Formula & Symmetry & Case & Theory & Remark & Result \\
\hline
MgO & Fm-3m & Nb substituting for Mg, 6.25% Nb & PBEsol & - & net μ$_{spin}$ per cell 3 Bohr magnetons; largest single-site spin moment (m$_{max}$) 1.592 Bohr magnetons \\
ZnAl$_2$SnO$_6$ & R3 & neutral aluminum vacancy defect (site 1 of 2), 40-atom cell & PBEsol+SOC & - & net μ$_{spin}$ per cell 2.998 Bohr magnetons; largest single-site spin moment (m$_{max}$) 0.370 Bohr magnetons; largest orbital moment magnitude on any atom 0.009 Bohr magnetons \\
tin disulfide & I4$_1$/amd & rhenium substituting for tin, 1 in 8 & AM05 & - & net μ$_{spin}$ per cell 2.947 Bohr magnetons; largest single-site spin moment (m$_{max}$) 1.802 Bohr magnetons \\
Cd3ZnS2Te2 & P3m1 & neutral Zn vacancy, 32-atom cell & AM05 & doubtful & net μ$_{spin}$ per cell 0.223 Bohr magnetons; largest single-site spin moment (m$_{max}$) 0.048 Bohr magnetons \\
Zr$_3$GeO$_8$ & I-42m & gallium substituting for zirconium (4-fold site), 1 in 12 & AM05+U & doubtful & net μ$_{spin}$ per cell 0.885 Bohr magnetons; largest single-site spin moment (m$_{max}$) 0.075 Bohr magnetons \\
Na$_2$LiCoH$_6$ & P-3m1 & neutral lithium antisite on the cobalt site, 60-atom cell & r²SCAN+rVV10 & - & net μ$_{spin}$ per cell 2 Bohr magnetons; largest single-site spin moment (m$_{max}$) 0.215 Bohr magnetons \\
rubidium tetrachloromanganate(II) & I4/mmm & oxygen substituting for chlorine (next to 1 Mn), 1 in 16 & r²SCAN+rVV10 & - & net μ$_{spin}$ per cell 1 Bohr magnetons; largest single-site spin moment (m$_{max}$) 4.524 Bohr magnetons \\
iron trigallide & P4$_2$/mnm & zirconium substituting for gallium (2-fold site), 1 in 24 & LDA & doubtful & net μ$_{spin}$ per cell 0.143 Bohr magnetons; largest single-site spin moment (m$_{max}$) 0.028 Bohr magnetons \\
Cu$_2$InAlSSe$_3$ & P1 & neutral copper antisite on the aluminum site, 40-atom cell & optPBE-vdW & doubtful & net μ$_{spin}$ per cell 0.239 Bohr magnetons; largest single-site spin moment (m$_{max}$) 0.029 Bohr magnetons \\
cubic aluminum nitride & F-43m & cobalt substituting for aluminum, 12.5% Co & BLYP & - & net μ$_{spin}$ per cell 3.99 Bohr magnetons; largest single-site spin moment (m$_{max}$) 2.663 Bohr magnetons \\
CaSiF6 & Fm-3m & neutral Si vacancy, 32-atom cell & r²SCAN+D3(BJ) & - & net μ$_{spin}$ per cell 4 Bohr magnetons; largest single-site spin moment (m$_{max}$) 0.611 Bohr magnetons \\
delafossite silver indium oxide & R-3m & tungsten substituting for silver, 1 in 7 & r²SCAN & doubtful: the moment doesn't fit the electron count, so bands are partly filled on this k-mesh & net μ$_{spin}$ per cell 1.519 Bohr magnetons; largest single-site spin moment (m$_{max}$) 0.628 Bohr magnetons \\